{"formula": "ZrAl3-type InPd3", "xc": "G0W0@r²SCAN", "G0W0 quasiparticle lifetime of electrons 2 eV above the Fermi level [fs]": 10.7, "G0W0 electron inelastic mean free path at 2 eV [nm]": 10.9, "G0W0 electron inelastic mean free path at 5 eV [nm]": 2.8, "inelastic lifetime τ of 2 eV holes in the G0W0 approximation [fs]": 4.0, "hole λ_inel (2 eV, G₀W₀) [nm]": 0.7}
{"formula": "GeHNi3", "sg": "Pm-3m", "xc": "G0W0@r²SCAN", "G0W0 quasiparticle lifetime of electrons 2 eV above the Fermi level [fs]": 5.8, "G0W0 electron inelastic mean free path at 2 eV [nm]": 5.1, "G0W0 electron inelastic mean free path at 5 eV [nm]": 2.3, "inelastic lifetime τ of 2 eV holes in the G0W0 approximation [fs]": 3.7, "hole λ_inel (2 eV, G₀W₀) [nm]": 0.5}
{"formula": "Cu2PTi", "sg": "I41/amd", "xc": "G0W0@r²SCAN", "G0W0 quasiparticle lifetime of electrons 2 eV above the Fermi level [fs]": 3.9, "G0W0 electron inelastic mean free path at 2 eV [nm]": 0.9, "G0W0 electron inelastic mean free path at 5 eV [nm]": 0.9, "inelastic lifetime τ of 2 eV holes in the G0W0 approximation [fs]": 11.3, "hole λ_inel (2 eV, G₀W₀) [nm]": 2.0}
{"formula": "L10 CdPd", "xc": "G0W0@r²SCAN", "G0W0 quasiparticle lifetime of electrons 2 eV above the Fermi level [fs]": 13.5, "G0W0 electron inelastic mean free path at 2 eV [nm]": 20.2, "G0W0 electron inelastic mean free path at 5 eV [nm]": 4.1, "inelastic lifetime τ of 2 eV holes in the G0W0 approximation [fs]": 15.8, "hole λ_inel (2 eV, G₀W₀) [nm]": 3.7}
{"formula": "In2Sn3Bi2", "sg": "Pnnm", "xc": "G0W0@r²SCAN", "G0W0 quasiparticle lifetime of electrons 2 eV above the Fermi level [fs]": 8.0, "G0W0 electron inelastic mean free path at 2 eV [nm]": 5.9, "G0W0 electron inelastic mean free path at 5 eV [nm]": 1.3, "inelastic lifetime τ of 2 eV holes in the G0W0 approximation [fs]": 6.8, "hole λ_inel (2 eV, G₀W₀) [nm]": 5.1}
{"formula": "Sn3Sr4Tl", "sg": "Pmm2", "xc": "G0W0@r²SCAN", "G0W0 quasiparticle lifetime of electrons 2 eV above the Fermi level [fs]": 5.8, "G0W0 electron inelastic mean free path at 2 eV [nm]": 2.5, "G0W0 electron inelastic mean free path at 5 eV [nm]": 0.7, "inelastic lifetime τ of 2 eV holes in the G0W0 approximation [fs]": 3.1, "hole λ_inel (2 eV, G₀W₀) [nm]": 1.2}
{"formula": "RhSi", "sg": "Pnma", "xc": "G0W0@r²SCAN", "G0W0 quasiparticle lifetime of electrons 2 eV above the Fermi level [fs]": 7.3, "G0W0 electron inelastic mean free path at 2 eV [nm]": 4.7, "G0W0 electron inelastic mean free path at 5 eV [nm]": 1.9, "inelastic lifetime τ of 2 eV holes in the G0W0 approximation [fs]": 5.3, "hole λ_inel (2 eV, G₀W₀) [nm]": 1.3}
{"formula": "Ta4AlC3", "sg": "P63/mmc", "xc": "G0W0@r²SCAN", "G0W0 quasiparticle lifetime of electrons 2 eV above the Fermi level [fs]": 8.4, "G0W0 electron inelastic mean free path at 2 eV [nm]": 3.6, "G0W0 electron inelastic mean free path at 5 eV [nm]": 0.7, "inelastic lifetime τ of 2 eV holes in the G0W0 approximation [fs]": 13.5, "hole λ_inel (2 eV, G₀W₀) [nm]": 4.8}
{"formula": "AlCa3", "sg": "Pm-3m", "xc": "G0W0@r²SCAN", "G0W0 quasiparticle lifetime of electrons 2 eV above the Fermi level [fs]": 3.9, "G0W0 electron inelastic mean free path at 2 eV [nm]": 1.1, "G0W0 electron inelastic mean free path at 5 eV [nm]": 0.3, "inelastic lifetime τ of 2 eV holes in the G0W0 approximation [fs]": 1.3, "hole λ_inel (2 eV, G₀W₀) [nm]": 0.6}
{"formula": "LiSe4Ta2", "sg": "P-3m1", "xc": "G0W0@r²SCAN", "G0W0 quasiparticle lifetime of electrons 2 eV above the Fermi level [fs]": 7.4, "G0W0 electron inelastic mean free path at 2 eV [nm]": 1.8, "G0W0 electron inelastic mean free path at 5 eV [nm]": 0.9, "inelastic lifetime τ of 2 eV holes in the G0W0 approximation [fs]": 4.8, "hole λ_inel (2 eV, G₀W₀) [nm]": 1.44}
{"formula": "AsTeZr2", "sg": "R3m", "xc": "G0W0@r²SCAN", "G0W0 quasiparticle lifetime of electrons 2 eV above the Fermi level [fs]": 3.8, "G0W0 electron inelastic mean free path at 2 eV [nm]": 1.0, "G0W0 electron inelastic mean free path at 5 eV [nm]": 0.7, "inelastic lifetime τ of 2 eV holes in the G0W0 approximation [fs]": 5.9, "hole λ_inel (2 eV, G₀W₀) [nm]": 2.4}
{"formula": "rock-salt TiN", "sg": "Fm-3m", "xc": "G0W0@r²SCAN", "G0W0 quasiparticle lifetime of electrons 2 eV above the Fermi level [fs]": 2.65, "G0W0 electron inelastic mean free path at 2 eV [nm]": 0.7, "G0W0 electron inelastic mean free path at 5 eV [nm]": 0.4, "inelastic lifetime τ of 2 eV holes in the G0W0 approximation [fs]": 5.1, "hole λ_inel (2 eV, G₀W₀) [nm]": 4.1}
{"formula": "L12 Cu3Au", "sg": "Pm-3m", "xc": "G0W0@r²SCAN", "G0W0 quasiparticle lifetime of electrons 2 eV above the Fermi level [fs]": 14.0, "G0W0 electron inelastic mean free path at 2 eV [nm]": 19.8, "G0W0 electron inelastic mean free path at 5 eV [nm]": 3.36, "inelastic lifetime τ of 2 eV holes in the G0W0 approximation [fs]": 20.7, "hole λ_inel (2 eV, G₀W₀) [nm]": 4.0}
{"formula": "D022 hafnium trialuminide", "sg": "I4/mmm", "xc": "G0W0@r²SCAN", "G0W0 quasiparticle lifetime of electrons 2 eV above the Fermi level [fs]": 12.7, "G0W0 electron inelastic mean free path at 2 eV [nm]": 7.1, "G0W0 electron inelastic mean free path at 5 eV [nm]": 1.4, "inelastic lifetime τ of 2 eV holes in the G0W0 approximation [fs]": 7.0, "hole λ_inel (2 eV, G₀W₀) [nm]": 4.9}
{"formula": "Pd2Ta3", "sg": "R-3m", "xc": "G0W0@r²SCAN", "G0W0 quasiparticle lifetime of electrons 2 eV above the Fermi level [fs]": 5.6, "G0W0 electron inelastic mean free path at 2 eV [nm]": 2.6, "G0W0 electron inelastic mean free path at 5 eV [nm]": 0.7, "inelastic lifetime τ of 2 eV holes in the G0W0 approximation [fs]": 4.5, "hole λ_inel (2 eV, G₀W₀) [nm]": 1.6}
{"formula": "Sr2CuGa", "sg": "R3m", "xc": "G0W0@r²SCAN", "G0W0 quasiparticle lifetime of electrons 2 eV above the Fermi level [fs]": 2.7, "G0W0 electron inelastic mean free path at 2 eV [nm]": 1.22, "G0W0 electron inelastic mean free path at 5 eV [nm]": 0.4, "inelastic lifetime τ of 2 eV holes in the G0W0 approximation [fs]": 2.4, "hole λ_inel (2 eV, G₀W₀) [nm]": 1.3}